Computed values

At the r2SCAN level, Ir3Ga4 in R-3m shows a distance between the nearest iridium and gallium atoms of 2.50 Å.